1. iridium oxide (110)–monolayer bismuth oxychloride interface: r²SCAN+rVV10 (remark: the sheet didn't stay whole) work of separation without relaxation 0.838 J m-2, sheet-to-surface distance 1.72 Å, contact work function 5.98 eV, shift of the vacuum level caused by the 2D overlayer -1.04 eV
2. film of tetragonal tungsten disilicide (110) on rhombohedral Sr3P2O8(0001): r²SCAN+rVV10 (remark: this method failed a lab check: work of separation) work of separation per unit area 0.580 J m-2
3. ZrSi on CdSe(000-1): DFT-r2SCAN energy per unit interface area -0.139 J m-2
4. magnesium hydroxide/zirconium nitride iodide van der Waals heterostructure: r²SCAN+rVV10 with HSE06 band edges (remark: this method failed a lab check: barrier for holes) VBM of ZrNI relative to Mg(OH)2 0.250 eV
5. junction between SiGe (Ge fraction 0.40625) and SiGe (Ge fraction 0.09375) on a (001) Si0.90625Ge0.09375 substrate: HSE06 + SOC CBM of Si0.90625Ge0.09375 relative to Si0.59375Ge0.40625 -0.123 eV, VBM of Si0.59375Ge0.40625 relative to Si0.90625Ge0.09375 0.327 eV, calculated energy gap of Si0.59375Ge0.40625 0.876 eV, calculated energy gap of Si0.90625Ge0.09375 1.08 eV
6. gallium nitride covered by amorphous Ta2Zr2O9: r²SCAN with hybrid band edges (remark: a learned potential made the glass; this method failed a lab check: barrier for electrons) electron tunneling barrier 1.38 eV
7. film of triclinic Nb2Se9(010) on cubic aluminum arsenide (110): r²SCAN+rVV10 work of separation per unit area 0.632 J m-2, minimum interfacial distance 2.42 Å, interface dipole Δ 0.123 eV
8. LaPtGe2 (Cmcm), (001) surface: DFT-r2SCAN vacuum work function 3.85 eV